{"compound": "Ir₂₁B₆Sn₂", "space_group": "Fm3̄m", "method": "r2SCAN", "a-axis length [Å]": 11.50, "density ρ [g/cm^3]": 18.97, "mean nearest-neighbour distance [Å]": 2.321, "minimum first-shell coordination distance d_min of Ir [Å]": 2.254, "distance from Ir to its farthest first-shell neighbor [Å]": 2.709}
{"compound": "GaSb₂Se", "space_group": "C2/m", "system": "C2/m symmetry prior to optimization", "method": "PBEsol", "enthalpy of formation [eV per atom]": -0.2}
{"compound": "In₃PSb₂", "space_group": "P4/mmm", "method": "r2SCAN", "V/N [Å^3/atom]": 25}
{"compound": "PbFe4As10O22", "space_group": "P-1", "system": "-1% biaxial strain in the (001) plane", "method": "r2SCAN", "remark": "not the ground state", "maximum spin magnetic moment on a single atom [μ_B]": 4.083}